| formula | functional | remark | result |
|---|---|---|---|
| 1T'-MoTe<sub>2</sub>(001)/cubic ScF<sub>3</sub>(110) stack | r2SCAN+rVV10 | this method failed a lab check: work of separation | work of separation 0.164 J/m² |
| cubic TiIr<sub>3</sub>(100)/cubic SrSe(100) stack | r2SCAN+rVV10 | this method failed a lab check: work of separation | work of separation 1.59 J/m² |
| cubic SrO(100)/pyrochlore La<sub>2</sub>Zr<sub>2</sub>O<sub>7</sub>(110) stack | r2SCAN+rVV10 | - | work of separation 1.16 J/m²; shortest distance across 2.10 Å; interface dipole -1.06 eV |
| fcc Au(110)/cubic YbHg(110) stack, lattice match 2 | r2SCAN+rVV10 | - | work of separation 2.70 J/m²; shortest distance across 2.84 Å; contact potential 1.55 eV |
| rock-salt LiF(100)/antifluorite Li<sub>2</sub>O(111) stack | r2SCAN+rVV10 | - | work of separation 0.527 J/m²; shortest distance across 1.96 Å; interface dipole 0.265 eV |
| RuAl(110)/Mo-terminated tungsten carbide-type MoC(0001) interface | r2SCAN+rVV10 | - | work of separation 4.79 J/m²; work of adhesion (at most twice the metal's surface energy) 4.79 J/m²; contact angle 39.5 degrees; spacing 2.31 Å |
| Fm-3m Al(100) on P63/mmc CuScO2(11-20) | r2SCAN+rVV10 | this method failed a lab check: work of separation | work of separation 1.44 J/m² |
| hexagonal WS<sub>2</sub>(0001)/6H SiC(0001)B stack | r2SCAN+rVV10 | - | work of separation 0.642 J/m²; shortest distance across 2.30 Å; interface dipole -0.342 eV |
| cubic Ge(100)/orthorhombic SrHfO<sub>3</sub>(010) stack | r2SCAN+rVV10 | - | work of separation 1.16 J/m²; shortest distance across 1.97 Å; interface dipole 3.59 eV |
| Fm-3m Au(100) on Fm-3m MgS(100) | r2SCAN+rVV10 | this method failed a lab check: work of separation | work of separation 0.840 J/m² |
| C2/c LiTa3O8(110) on R-3m RbDyO2(10-14) | r2SCAN+rVV10 | - | work of separation 0.697 J/m²; shortest distance across 1.82 Å; interface dipole 0.272 eV |
| hexagonal Si<sub>3</sub>N<sub>4</sub>(0001)/cubic GaP(111)B stack | r2SCAN+rVV10 | - | work of separation 2.41 J/m²; shortest distance across 2.02 Å; interface dipole 0.612 eV |
| hexagonal Ti(0001)/M-LiTa<sub>3</sub>O<sub>8</sub>(110) stack | r2SCAN+rVV10 | this method failed a lab check: work of separation | work of separation 3.04 J/m² |
| hexagonal TaSi<sub>2</sub>(10-10)/fluorite-type HgF<sub>2</sub>(110) stack | r2SCAN+rVV10 | this method failed a lab check: work of separation | work of separation 3.59 J/m² |
| Fm-3m Rh(110) on Pm-3m Cu3Au(110), fit 3 | r2SCAN+rVV10 | - | work of separation 4.85 J/m²; shortest distance across 2.57 Å; contact potential 0.151 eV |
| cubic VN(100)/orthorhombic AuSn<sub>4</sub>(010) stack | r2SCAN+rVV10 | - | work of separation 0.872 J/m²; shortest distance across 2.91 Å; contact potential -0.683 eV |
| Fm-3m LuS(100) on Pnma SrSnO3(010) | r2SCAN+rVV10 | this method failed a lab check: work of separation | work of separation 3.07 J/m² |
| Cmce Bi2TeO6(010) on F-43m BN(110) | r2SCAN+rVV10 | - | work of separation 2.09 J/m²; shortest distance across 1.46 Å; interface dipole -1.24 eV |
| Fm-3m LiI(100) on P21/c As2Se3(010) | r2SCAN+rVV10 | - | work of separation 0.263 J/m²; shortest distance across 3.05 Å; interface dipole -0.00852 eV |
| trigonal MgBr<sub>2</sub>(0001)/tetragonal HgCdTe<sub>2</sub>(001) [zincblende (100)] stack | r2SCAN+rVV10 | - | work of separation 0.180 J/m²; shortest distance across 3.49 Å; interface dipole -0.192 eV |
| orthorhombic BaPd(010)/cubic La(111) stack | r2SCAN+rVV10 | - | work of separation 0.896 J/m²; shortest distance across 2.79 Å; contact potential -1.25 eV |
| I-42d CdSnP2(110) on P-4m2 AlInAs2(100) [zincblende (110)] | r2SCAN+rVV10 | - | work of separation 1.75 J/m²; shortest distance across 2.35 Å; interface dipole -0.0422 eV |
| zinc-blende AlSb(111)A/rhombohedral Sb<sub>2</sub>Te<sub>3</sub>(0001) stack, lattice match 2 | r2SCAN+rVV10 | - | work of separation 0.492 J/m²; shortest distance across 2.81 Å; interface dipole 0.110 eV |
| Pbcn Mo2C(010) on Pbcn W2C(010), fit 3 | r2SCAN+rVV10 | - | work of separation 7.61 J/m²; shortest distance across 2.10 Å; contact potential -0.325 eV |